First-principles data

DD-r2SCAN predicts that Zr at the Si position paired with the Cu interstitial in low quartz (SiO2) (most stable geometry for each charge state) (remark: not checked against measurements) has a lowest principal value of the defect elastic dipole, q = +1, Fermi energy at the valence-band maximum (expansion positive) of 1.6 eV, a P2 (principal elastic dipole components ordered P1 ≤ P2 ≤ P3, positive = expansive), q = +1, EF = E_VBM of 4.6 eV and an elastic dipole tensor, max. principal value (q = +1, EF at VBM, > 0 for expansion) of 13.1 eV.

r²SCAN gives B on Ga's site next to S on N's site in wurtzite GaN (P63mc) (in its lowest form at each charge) (remark: not checked against measurements) a lowest principal value of the defect elastic dipole, q = +1, Fermi energy at the valence-band maximum (expansion positive) of -3.4 eV, a P2 (principal elastic dipole components ordered P1 ≤ P2 ≤ P3, positive = expansive), q = +1, EF = E_VBM of -1.3 eV and an elastic dipole tensor, max. principal value (q = +1, EF at VBM, > 0 for expansion) of 5.8 eV.

HSE06 predicts that F at the O position paired with La at the Zr position in monoclinic ZrO2 (No. 14) (most stable geometry for each charge state) (remark: not checked against measurements) has a minimum principal component of the elastic dipole tensor for q = 0 (positive = expansive) of 14.9 eV, a P2 (q = 0), elastic dipole tensor eigenvalue with P1 ≤ P2 ≤ P3 (positive for expansion) of 20.0 eV and a largest eigenvalue of the defect force-dipole tensor at charge 0 (positive when the defect expands the lattice) of 22.3 eV.

GGA-PBEsol predicts that the He interstitial in sinoite (Si2N2O) (at the global minimum of its migration energy profile) (remark: not checked against measurements) has a minimum principal component of the elastic dipole tensor for q = 0 (positive = expansive) of 2.1 eV, a P2 (q = 0), elastic dipole tensor eigenvalue with P1 ≤ P2 ≤ P3 (positive for expansion) of 2.4 eV and a largest eigenvalue of the defect force-dipole tensor at charge 0 (positive when the defect expands the lattice) of 3.6 eV.

r²SCAN gives interstitial Fe in β-Si3N4 (P63/m) (in its lowest form at each charge) (remark: the supercell may bias an open shell's anisotropy; not checked against measurements) a minimum principal component of the elastic dipole tensor for q = 0 (positive = expansive) of -0.3 eV, a P2 (q = 0), elastic dipole tensor eigenvalue with P1 ≤ P2 ≤ P3 (positive for expansion) of -0.3 eV and a largest eigenvalue of the defect force-dipole tensor at charge 0 (positive when the defect expands the lattice) of 8.3 eV.

HSE06 predicts that Na on Ca's site next to interstitial F in CaF2 (Fm-3m) (in its lowest form at each charge) (remark: the supercell may bias an open shell's anisotropy; not checked against measurements) has a lowest principal value of the defect elastic dipole, q = +1, Fermi energy at the valence-band maximum (expansion positive) of 5.8 eV, a P2 (principal elastic dipole components ordered P1 ≤ P2 ≤ P3, positive = expansive), q = +1, EF = E_VBM of 9.3 eV and an elastic dipole tensor, max. principal value (q = +1, EF at VBM, > 0 for expansion) of 9.7 eV.

HSE06 gives La at the Hf position paired with Y at the Hf position in hafnon (HfSiO4) (most stable geometry for each charge state) (remark: the supercell may bias an open shell's anisotropy; not checked against measurements) a lowest principal value of the defect elastic dipole, q = -1, Fermi energy at the valence-band maximum (expansion positive) of 35.4 eV, a P2 (principal elastic dipole components ordered P1 ≤ P2 ≤ P3, positive = expansive), q = -1, EF = E_VBM of 38.3 eV and an elastic dipole tensor, max. principal value (q = -1, EF at VBM, > 0 for expansion) of 43.9 eV.

HSEsol gives Be at the Si position paired with Ga at the Si position in 4H-SiC (most stable geometry for each charge state) (remark: the spin is unsure; not checked against measurements) a minimum principal component of the elastic dipole tensor for q = 0 (positive = expansive) of -5.7 eV, a P2 (q = 0), elastic dipole tensor eigenvalue with P1 ≤ P2 ≤ P3 (positive for expansion) of 6.4 eV and a largest eigenvalue of the defect force-dipole tensor at charge 0 (positive when the defect expands the lattice) of 12.7 eV.

r²SCAN gives interstitial Ga in wurtzite BeO (P63mc) (in the lowest form on its migration path) (remark: not checked against measurements) a lowest principal value of the defect elastic dipole, q = +3, Fermi energy at the valence-band maximum (expansion positive) of 16.2 eV, a P2 (principal elastic dipole components ordered P1 ≤ P2 ≤ P3, positive = expansive), q = +3, EF = E_VBM of 18.7 eV and an elastic dipole tensor, max. principal value (q = +3, EF at VBM, > 0 for expansion) of 36.4 eV.

r²SCAN gives Be at the Al position paired with Si at the Al position in AlN (most stable geometry for each charge state) (remark: not checked against measurements) a lowest principal value of the defect elastic dipole, q = +1, Fermi energy at the valence-band maximum (expansion positive) of -11.4 eV, a P2 (principal elastic dipole components ordered P1 ≤ P2 ≤ P3, positive = expansive), q = +1, EF = E_VBM of -11.3 eV and an elastic dipole tensor, max. principal value (q = +1, EF at VBM, > 0 for expansion) of 1.5 eV.

HSE06 gives Cr at the Ge position in argutite (GeO2) (most stable geometry for each charge state) (remark: the supercell may bias an open shell's anisotropy; not checked against measurements) a lowest principal value of the defect elastic dipole, q = +1, Fermi energy at the valence-band maximum (expansion positive) of -2.9 eV, a P2 (principal elastic dipole components ordered P1 ≤ P2 ≤ P3, positive = expansive), q = +1, EF = E_VBM of -0.6 eV and an elastic dipole tensor, max. principal value (q = +1, EF at VBM, > 0 for expansion) of 1.9 eV.

r²SCAN gives Hf at the Al position paired with Zr at the Al position in corundum (Al2O3) (most stable geometry for each charge state) (remark: the supercell may bias an open shell's anisotropy; not checked against measurements) a lowest principal value of the defect elastic dipole, q = +1, Fermi energy at the valence-band maximum (expansion positive) of 32.2 eV, a P2 (principal elastic dipole components ordered P1 ≤ P2 ≤ P3, positive = expansive), q = +1, EF = E_VBM of 36.3 eV and an elastic dipole tensor, max. principal value (q = +1, EF at VBM, > 0 for expansion) of 36.3 eV.

r²SCAN gives the Fe interstitial in GaAs (most stable geometry for each charge state) a lowest principal value of the defect elastic dipole, q = +2, Fermi energy at the valence-band maximum (expansion positive) of 6.6 eV, a P2 (principal elastic dipole components ordered P1 ≤ P2 ≤ P3, positive = expansive), q = +2, EF = E_VBM of 6.6 eV and an elastic dipole tensor, max. principal value (q = +2, EF at VBM, > 0 for expansion) of 8.1 eV.

r²SCAN predicts that Sn at the In position paired with a missing In atom in CuAu-I ordered In0.5Ga0.5As (alloy with ordered site occupancies, energetically preferred defect structure taken separately for each charge) (remark: not checked against measurements) has a lowest principal value of the defect elastic dipole, q = -1, Fermi energy at the valence-band maximum (expansion positive) of -16.7 eV, a P2 (principal elastic dipole components ordered P1 ≤ P2 ≤ P3, positive = expansive), q = -1, EF = E_VBM of -8.9 eV and an elastic dipole tensor, max. principal value (q = -1, EF at VBM, > 0 for expansion) of -6.1 eV.

HSE06 gives Hf at the La position paired with N at the O position in hexagonal La2O3 (No. 164) (most stable geometry for each charge state) (remark: not checked against measurements) a minimum principal component of the elastic dipole tensor for q = 0 (positive = expansive) of -4.0 eV, a P2 (q = 0), elastic dipole tensor eigenvalue with P1 ≤ P2 ≤ P3 (positive for expansion) of -4.0 eV and a largest eigenvalue of the defect force-dipole tensor at charge 0 (positive when the defect expands the lattice) of 0.3 eV.

r²SCAN predicts that Co at the Al position in rhombohedral LaAlO3 (No. 167) (most stable geometry for each charge state) (remark: rough, as the host's stress is far from linear; not checked against measurements) has a minimum principal component of the elastic dipole tensor for q = 0 (positive = expansive) of -0.1 eV, a P2 (q = 0), elastic dipole tensor eigenvalue with P1 ≤ P2 ≤ P3 (positive for expansion) of 0.6 eV and a largest eigenvalue of the defect force-dipole tensor at charge 0 (positive when the defect expands the lattice) of 0.6 eV.